{"compound": "CsCu3S2", "space_group": "P-3m1", "system": "temperature: 900, bands: hse06, carriers: holes, doping: 19", "method": "phonons at Γ and the response to a field (r2SCAN)", "static permittivity, as AMSET was given it": 6.5, "polar phonon's effective energy [meV]": 12}
{"compound": "As2SeTe2", "space_group": "P2_1/c", "system": "temperature: 600, bands: hse06, carriers: electrons, doping: 19", "method": "phonons at Γ and the response to a field (r2SCAN+D4)", "static permittivity, as AMSET was given it": 16.5, "polar phonon's effective energy [meV]": 12}
{"compound": "Au3TaTe4", "space_group": "P-43m", "system": "temperature: 600, bands: hse06, carriers: electrons, doping: 19", "method": "phonons at Γ and the response to a field (r2SCAN+rVV10)", "static permittivity, as AMSET was given it": 10.6, "polar phonon's effective energy [meV]": 9}
{"compound": "CsInSb4", "space_group": "Pnma", "system": "temperature: 600, bands: hse06, carriers: electrons, doping: 19", "method": "phonons at Γ and the response to a field (r2SCAN+rVV10)", "static permittivity, as AMSET was given it": 11.9, "polar phonon's effective energy [meV]": 11}